According to DFT-PBEsol, PtBi$_{4}$ (P4/nbm) has a DOS at the Fermi level of 0.446 states/eV per atom.